DFT results

Li2CeUF8 (space group I-4) by r2SCAN+U → Js 0.29 T
monoclinic TmYb2(BO3)2 (space group #12) by DFT-r2SCAN → first-neighbor distance r(B–O) 1.40 Å, first-neighbor distance r(Tm–O) 2.16 Å, first-neighbor distance r(Yb–O) 2.40 Å
rhombohedral Ba3Pd8Pt (space group #166) by DFT-r2SCAN → N_5d(EF) of Ba in states/(eV·Ba atom) 0.14, N_4d(EF) of Pd in states/(eV·Pd atom) 0.96, N_5d(EF) of Pt in states/(eV·Pt atom) 1.03
NaCuCl4 (space group P21/c) by r2SCAN+rVV10 → energy above the convex hull 52 meV atom⁻¹, cohesive energy Ec 2.85 eV atom⁻¹, crystallographic density Dx 2.78 g/cm^3